TPSSh run on ZrSi2C3 in Pmm2, no. 25 finished: theoretical bandgap = 0.63 eV
HISS+SOC run on La2ZnNiSb2 in P-6m2 finished: theoretical bandgap = 0.00 eV
SCAN run on RhYTe in F-43m, no. 216 finished: theoretical bandgap = 0.22 eV
DFT-LDA run on Pt3Nb in Pm-3m, no. 221, +0.5% biaxial strain in the (001) plane finished: theoretical bandgap = 0.00 eV
HSE run on VW3C4 in Cmm2, no. 35 finished: theoretical bandgap = 0.00 eV
PBE0 run on ordered In0.75Al0.25N in P-43m, no. 215 finished: theoretical bandgap = 2.17 eV
mBEEF run on ScGaAl2N4 in Cmmm, -1% biaxial strain in the (100) plane finished: theoretical bandgap = 2.63 eV
HISS+SOC run on PbMg4SeTe4 in I4/mmm, at 4 GPa finished: theoretical bandgap = 0.97 eV
CAM-B3LYP run on PbMg2SiAs4 in I-4, no. 82 finished: theoretical bandgap = 3.62 eV
HSE run on Zr2Mo in P-3m1 finished: theoretical bandgap = 0.00 eV
HISS run on AgTaHf in P4/nmm, no. 129 finished: theoretical bandgap = 0.00 eV
HSE run on silicon(IV) oxide in Ibam, no. 72 finished: theoretical bandgap = 7.52 eV; vs measured: SiO2 (quartz, P3121): band gap 9.0 eV (approximate)
HSE run on SnCa3Se4 in P4/mmm, no. 123 finished: theoretical bandgap = 0.73 eV
DD-RSH-CAM run on Al6P5As in C222, no. 21, at 1 GPa finished: theoretical bandgap = 2.22 eV
HSE run on InGa4Sb5 in R3m, -1.2% biaxial strain in the (0001) plane finished: theoretical bandgap = 0.47 eV
DD-r2SCANH run on Zn2MgBeS4 in P-42m, no. 111, -1% biaxial strain in the (100) plane finished: theoretical bandgap = 4.87 eV
HSE run on magnesium monosulfide in P4_2/mnm, no. 136, on the lattice of MgSe finished: theoretical bandgap = 3.82 eV
HSE run on Zn3MgTeS2Se in Amm2, no. 38 finished: theoretical bandgap = 1.63 eV
r²SCAN run on HgSrAsH in P3m1, no. 156 finished: theoretical bandgap = 0.59 eV
r²SCAN run on ST12 elemental silicon finished: theoretical bandgap = 1.41 eV; vs measured: Si (diamond-type): band gap 1.1 eV (indirect)
rev-vdW-DF2 run on P2Te in P2_1/m, no. 11 finished: theoretical bandgap = 0.00 eV
mBEEF run on ZnHg2MgTe4 in P3m1, no. 156 finished: theoretical bandgap = 0.31 eV
r2SCAN+D3(BJ) run on ReMoS3Se in P3m1, no. 156 finished: theoretical bandgap = 0.00 eV
mBJ run on BaTiO3 in Amm2, +2.25% shear strain between [100] and [001] finished: theoretical bandgap = 3.26 eV; vs measured: unstrained BaTiO3 (perovskite, P4mm): band gap 3.3 eV (approximate)
HSE run on ordered In2S2.5Te0.5 in C2/m, no. 12 finished: theoretical bandgap = 0.22 eV
DFT-LDA run on VSe in P63/mmc, -1.6% biaxial strain in the (0001) plane (remark: not the ground state) finished: theoretical bandgap = 0.00 eV
HISS run on Al3BN3P in P3m1, no. 156, on the lattice of Ga3BN3P finished: theoretical bandgap = 2.76 eV
DFT-LDA run on NbHfZr2Se8 in C2/m, no. 12, +2% biaxial strain in the (100) plane finished: theoretical bandgap = 0.00 eV
HSE run on MgHgSeTe in P3m1 finished: theoretical bandgap = 0.53 eV
DFT-LDA run on CdPb2I6 in P-31m, no. 162, -1.5% biaxial strain in the (0001) plane finished: theoretical bandgap = 2.16 eV
r²SCAN run on NaGeP in R3m, no. 160 finished: theoretical bandgap = 0.89 eV
r2SCAN+rVV10 run on GaAl3N3Bi in P3m1, no. 156 finished: theoretical bandgap = 0.00 eV